* perovskite-type SrZrO₃ co-doped on the Sr sublattice with 1 La and 1 Li per 8 formula units, lowest arrangement found, stress-free, space group Pm, pseudocubic axes a ≤ b ≤ c: GGA-PBEsol (remark: the same calculation in PBEsol on the r2SCAN+rVV10 structure missed its lab check) optical permittivity along a 4.71, optical permittivity along b 4.67, optical permittivity along c 4.67
* wurtzite aluminium nitride [#186], Ga_{Al}-Vac_{Al} pair, charge 0, spin 3/2, about Cs symmetry, nucleus: N with 2 Al at 1.86 Å and 1 Ga at 1.92 Å, 3.44 Å from the atom with the most spin: PBEsol on HSE06 geometries isotropic ¹⁴N hyperfine coupling a 8.46 MHz, axial ¹⁴N hyperfine coupling b (A∥ = a + 2b) 9.25 MHz, quadrupole coupling eQVzz/h of ¹⁴N 3.50 MHz, net spin on the atom (in its Voronoi cell) 0.624 electrons
* reaction Ru(Me-amd)2(CO)2* → Ru(Me-amd)2(CO)* + CO* on Al-terminated RuAl(100) precovered with 13.6 H per nm², 1.61 nm² cell, Me-amd: N,N'-dimethylacetamidinate: harmonic transition-state theory on r2SCAN+rVV10//rev-vdW-DF2 (remark: the same calculation in rev-vdW-DF2 missed its lab check on clean surfaces' barriers; the barrier may be far too high, as the path may not begin at the reactant's lowest pose; the saddle is mainly another motion than the bond's breaking; may be too fast, as any rise to the separated fragments isn't counted) log10 of the forward rate constant in s⁻¹ (200 °C) -1.0, log10 of the forward rate constant in s⁻¹ (300 °C) 1.4, log10 of the forward rate constant in s⁻¹ (400 °C) 3.1, log10 of the reaction probability per collision from the gas (300 °C, if the layer doesn't block it) 0.0
* a 4-atom Cu cluster on bare InP(110), lowest form found, unreacted with the surface: r2SCAN+rVV10 (remark: this method missed its lab check; an atom lies within the surface; includes a change of depth between the clusters; rests on an intact structure that is metastable against reacting with the surface) energy to split into adsorbed clusters of 2 and 2 atoms 0.35 eV
* clean Cu(111) surface, band of the C-H stretch of CH bonded to two C and Cu (4 modes per cell) at the reacting site after the step RuCp2 → Ru(C5H5)* + C5H5*, 0.9 nm² cell: r2SCAN+rVV10 (remark: such values missed their lab check in r2SCAN+rVV10; the product may have lower forms) harmonic wavenumber (intensity-weighted mean) 3179 cm-1, anharmonic wavenumber (Morse estimate) 3051 cm-1, harmonic wavenumber with D in place of H 2355 cm-1
* wurtzite gallium mononitride, Mn_{Ga}-P_{N} pair, charge 0, C3v symmetry, local vibrational mode: the highest of 2, mainly a stretch of Mn-P, in a phonon gap: r²SCAN share of the mode's kinetic energy (on the defect's P) 0.71, share of the mode's kinetic energy (on a Mn 2.21 Å from the defect's P) 0.15, share of the mode's kinetic energy (on a Ga 2.23 Å from the defect's P, the highest in share of 3 such) 0.03, share of the mode's kinetic energy (on a Ga 2.23 Å from the defect's P, the 2nd highest in share of 3 such) 0.03, share of the mode's kinetic energy (on a Ga 2.23 Å from the defect's P, the 3rd highest in share of 3 such) 0.02, angle of the motion from the c axis (for the defect's P) 2 degrees
* the gas-phase reaction Si(OCH3)3(CH2CH2CH3) + Si(OH)(OSiH3)3 → Si(OH)(OCH3)2(CH2CH2CH3) + Si(OCH3)(OSiH3)3, second reactant: a molecular model of a lone silanol; surface modeled: silica: PBE0-D3(BJ) on a saddle from the learned potential OrbMol-v2 (remark: not checked against measurements; DFT didn't confirm this saddle) transition-state electronic energy relative to the separated reactants (singlet path, step 2 of 2) 28.5 kJ/mol
* rutile germanium(IV) oxide [#136], Pd_{Ge}, net spin 0 μB at charge 0 and 1 μB at charge -1: HISS (remark: this method missed its lab check) transition level above valence band (0/-1) 3.27 eV, transition level below conduction band (0/-1) 1.77 eV
* cubic diamond (carbon), Sn_{C}-Hᵢ pair, net spin 1 μB at charge 0 and 0 μB at charge -1: r²SCAN (remark: the pair isn't bound at some charges; such energies were too low in their lab check) vertical emission energy if radiative (electron capture at charge 0) 0.81 eV, vertical photoionization energy (electron release from charge -1) 1.38 eV, vertical emission energy if radiative (hole capture at charge -1) 2.98 eV, vertical photoionization energy (hole release from charge 0) 3.55 eV
* amorphous phase of In-Ga-Zn-O with 4:1:1 cation stoichiometry, O atom (bonded to 1 In and 2 Ga; 2.95 Å from the defect) at an O vacancy holding one H (charge +1; as H on metal; the missing O was bonded to 2 In, 1 Ga and 1 Zn; nearest metals Ga at 1.9 Å, In at 2.3 Å, Zn at 2.5 Å, In at 2.7 Å and In at 3.9 Å): r²SCAN (remark: not checked against measurements; a learned potential made the glass; without the cell's charged background, about 0.2 eV higher per unit of positive charge; with the core hole its sign may differ) initial-state O 1s binding-energy shift (relative to its element's mean in the defect-free film) 0.26 eV, initial-state O 1s binding-energy shift (relative to the same atom without the defect) 0.01 eV
* antipolar orthorhombic (Pbca) ZrO2 with C on 3.12% of the anion sites and compensating vacancies on 3.12% of the O sites, stress-free, Zr32C2O60 cell: r2SCAN+rVV10 volume per cation site 33.89 Å³
* polar orthorhombic (Pca21) HfO₂ with La on 6.25% of the cation sites and Ta on 6.25% of the cation sites, (001) film at 0% biaxial strain, one quasi-random Hf28La2Ta2O64 cell, uniform polarization reversal with the polar and spacer layers swapping roles: r2SCAN+rVV10 (remark: not checked against measurements) switching barrier 60.8 meV per formula unit, energy of the reversed state relative to the start, with the dopants left in place -3.8 meV per formula unit, spontaneous polarization (half the charge switched along c) 52.0 μC/cm²